1. In-Ga-Zn oxide (amorphous, 1:3:6 metal atomic ratio), O atom (bonded to 1 In, 1 Ga and 2 Zn; 3.67 Å from the defect) at an O vacancy (charge +2; the missing O was bonded to 2 Ga and 1 Zn; nearest metals Ga at 1.8 Å, Zn at 2.0 Å, Ga at 2.7 Å, Zn at 3.0 Å and Zn at 3.5 Å): LAK on r²SCAN geometries (remark: such values missed their lab check; a learned potential made the glass; includes a lasting rearrangement of the glass) NQCC C_Q for ¹⁷O 2.13 MHz
2. H_i in amorphous InGaZnO4 with a low mass density of 5.24 g/cm³, mean over O sites bonded to 2 In + 1 Ga: r2SCAN (remark: a learned potential made the glass; not checked against measurements) energy relative to the mean O site, charge state +1 -0.02 eV
3. In-Ga-Zn oxide (amorphous, 2:2:1 metal atomic ratio), O atom (bonded to 2 In and 1 Zn at 2.02 to 2.11 Å), defect-free, quenched sample 4: r²SCAN with semicore states (remark: such values missed their lab check; a learned potential made the glass) NQCC C_Q for ¹⁷O 5.19 MHz
4. the reaction PO* → O* + P* on Ni-terminated δ-Ni2Si(100) (axes b < a < c): harmonic transition-state theory on optB88-vdW//rev-vdW-DF2 (remark: the same calculation in rev-vdW-DF2 missed its lab check on barriers) log10(k_1/s⁻¹), forward step, T = 200 °C 11.7, log10(k_1/s⁻¹), forward step, T = 300 °C 11.9, log10(k_1/s⁻¹), forward step, T = 400 °C 12.0
5. reaction AlF* → Al* + F* on the Al/Rh-terminated RhAl(110) surface: harmonic transition-state theory on r²SCAN+rVV10//rev-vdW-DF2 (remark: the same calculation in rev-vdW-DF2 missed its lab check on barriers) log10(k_1/s⁻¹), forward step, T = 200 °C -7.0, log10(k_1/s⁻¹), forward step, T = 300 °C -3.6, log10(k_1/s⁻¹), forward step, T = 400 °C -1.2, base-10 logarithm of the per-site reverse rate constant in s⁻¹ at 300 °C and unit coverages 9.6, log10 of the reactive uptake coefficient per gas-surface collision at T = 300 °C 0.0
6. reaction Ru(PF3)5(g) + 15 chd(g) → Ru(s) + 15 C6H6(g) + 5 PH3(g) + 15 HF(g), chd: 1,3-cyclohexadiene: optB88-vdW//rev-vdW-DF2 (remark: this method missed its lab check, putting depositions too far uphill) reaction energy (electronic) 6.64 eV, Gibbs free energy change at 200 °C for gaseous reactants and products each at 1 bar -7.83 eV, Gibbs free energy change at 300 °C for gaseous reactants and products each at 1 bar -10.43 eV, Gibbs free energy change at 400 °C for gaseous reactants and products each at 1 bar -13.05 eV
7. β-Si3N4(0001) with 6.0 OH and 6.0 NH per nm², reaction O-H* + HfCp(OMe)3 → O-Hf(OMe)3* + CpH (HfCp(OMe)3 = (cyclopentadienyl)trimethoxohafnium), 1.50 nm² cell, gas at 10 Pa: transition-state theory on optB88-vdW//r²SCAN+rVV10 (remark: r2SCAN+rVV10 missed its lab check on sticking probabilities; a higher saddle may lie on the way; the slab has a lower form; with estimated vibrations) log10(net TOF / s⁻¹) at 150 °C, without competing reactions -0.6, log10(net TOF / s⁻¹) at 250 °C, without competing reactions -1.4, log10(net TOF / s⁻¹) at 350 °C, without competing reactions -2.0, log10(net TOF / s⁻¹) at 450 °C, without competing reactions -2.3
8. MoSi2 in I4/mmm, Sb on Si's site at the stacking fault on (110), with a shift of 1/4[1-11]: RPBE on r²SCAN geometries (remark: not checked against measurements) ΔE_seg (site adjacent to the fault plane, nearest position, negative = segregation favored) 0.315 eV, segregation energy at the lowest-energy site near the fault (negative = bound) 0.033 eV
9. AlH2(CH3CH(CH3)O)* decomposition to AlH2* and CH3CH(CH3)O* on the aluminum-terminated (110) surface of Al3Ti: harmonic transition-state theory on optB88-vdW//rev-vdW-DF2 (remark: the same calculation in rev-vdW-DF2 missed its lab check on barriers) log10(k_1/s⁻¹), forward step, T = 200 °C 7.8, log10(k_1/s⁻¹), forward step, T = 300 °C 8.6, log10(k_1/s⁻¹), forward step, T = 400 °C 9.2, base-10 logarithm of the per-site reverse rate constant in s⁻¹ at 300 °C and unit coverages 12.0, log10 of the reactive uptake coefficient per gas-surface collision at T = 300 °C 0.0
10. In-Ga-Zn oxide (amorphous, 1:1:4 metal atomic ratio), Zn atom (bonded to 4 O; 3.05 Å from the defect) at an O vacancy holding one H (charge +1; as H on metal; the missing O was bonded to 1 In and 2 Zn; nearest metals Zn at 1.8 Å, In at 2.0 Å, Zn at 3.0 Å, Zn at 3.1 Å and Ga at 3.1 Å): r2SCAN (remark: not checked against measurements; a learned potential made the glass; without the cell's charged background, about 0.2 eV higher per unit of positive charge; with the core hole its sign may differ) Zn 1s binding energy shift without final-state effects, relative to the Zn average in the defect-free film 0.16 eV, Zn 1s binding energy shift in the initial-state approximation, relative to the same atom without the defect 0.31 eV
11. a-HfO2 on a-SiO2, Hf atom (bonded to 6 O at 1.95 to 2.59 Å; 4.6 Å from the defect's centre; 1.7 Å into the amorphous HfO2 from the interface) at interstitial H (charge +1; 1.7 Å into the amorphous SiO2 from the interface) in a stack: HSE06 (remark: one small model of the interface) IAO partial charge on Hf in the ground state 1.61 e
12. amorphous WO3 surface bearing 4.1 OH groups per square nanometer, a model of the native oxide on W metal, reaction O-H* + Ru(EtCp)2 → O-Ru(EtCp)* + EtCpH (Ru(EtCp)2 = bis(ethylcyclopentadienyl)ruthenium) at a full inhibitor layer of butylphosphonic acid (bound by BuPO3H2 + OH* → PC4H10O3* + H2O; 1.4 per nm²), 1.46 nm² cell, gas at 10 Pa: transition-state theory on r²SCAN+rVV10 (remark: not checked against measurements; an upper limit; from a constrained structure, not a true saddle; one patch of a glass that a learned potential made; with estimated vibrations) log10 of the reaction probability per surface collision at 250 °C -9.0